Calculated properties

monoclinic Cu₃PdCl₈ (No. 12); r²SCAN+rVV10; energy above hull (E_hull) 15 meV per atom; crystal binding energy relative to isolated atoms 3.04 eV atom⁻¹; D_calc 3.66 g cm⁻³
monoclinic Pt₄Ag₃ (No. 8); DFT (r2SCAN); Pt–Pt nearest-neighbor distance 2.77 Å; distance between the nearest platinum and silver atoms 2.78 Å; Ag–Ag nearest-neighbor distance 2.79 Å
tetragonal SrCa₂Au₂ (No. 127); DFT (r2SCAN); Au 5d electron count per atom (filled states) 9.9; normalized first moment of the occupied Au 5d projected density of states about E_F -4.71 eV
orthorhombic Y₂NiRhAl₄ (No. 38); DFT (r2SCAN); color coordinate L* 77; CIELAB a* 1; CIELAB b* 0.00; CIELAB chroma 1
trigonal CaPbVCl₆ (No. 163); r²SCAN+U+rVV10 shifted to the HSE06 gap; n_∞ 1.87; optical permittivity ε_opt 3.51; 589 nm refractive index 1.92; Δn (long-wavelength limit) 0.015; refractive-index anisotropy at 589 nm 0.014; Abbe coefficient 25
BaCaAgZn (Amm2); DFT (r2SCAN); net magnetization 0.0 μB per atom
In2S3 (C2/m); DFT (r2SCAN); hole mass along an axis tilted 6° from [101] 1.0 m0; hole effective mass along the b axis 1.2 m0; hole mass along an axis tilted 6° from [101̄] 1.8 m0
monoclinic Sr₃ScZr₂As₆ (No. 12); r²SCAN+rVV10; average Sr Bader charge 1.39 e; average Sc Bader charge 1.68 e; average Zr Bader charge 1.83 e; average As Bader charge -1.59 e
Sn4SbTe3 (I4/mmm); r²SCAN+rVV10; calculated bandgap 0.0 eV
triclinic ZnVSiO₅ (No. 2); r²SCAN+U; magnetic polarization J 0.13 T
monoclinic Ca₃Dy₂UN₆ (No. 12); DFT (r2SCAN); average volume per atom 15 A^3/atom
Mg6GaSn2 (Immm); DFT (r2SCAN); Ga 4s electron count per atom (filled states) 1.6; normalized first moment of the occupied Ga 4s projected density of states about E_F -6.29 eV; Ga 4p electron count per atom (filled states) 4.0; normalized first moment of the occupied Ga 4p projected density of states about E_F -1.70 eV; Sn 5s electron count per atom (filled states) 1.7; normalized first moment of the occupied Sn 5s projected density of states about E_F -7.48 eV
orthorhombic Mn₂PuSe₄ (No. 63); DFT (r2SCAN); Fermi-level DOS including spin-orbit effects 0.50 per eV per atom
triclinic C₁₀H₂₀CdN₁₀O₁₀ (No. 2); r²SCAN+rVV10; effective electron mass in the a direction 8.3 m0; effective electron mass at 18° to the b* axis 30 m0
tetragonal NbNiRuZn (No. 119); DFT (r2SCAN); volume-specific absorption cross-section σ_abs/V of a small sphere in H₂O (400–700 nm) 9.7 μm²/μm³; volume-specific absorption cross-section σ_abs/V of a small sphere in H₂O (700–1350 nm) 3.6 μm²/μm³
Ba3PbFe2O9 (P-3m1); r²SCAN+U; calculated bandgap 0.0 eV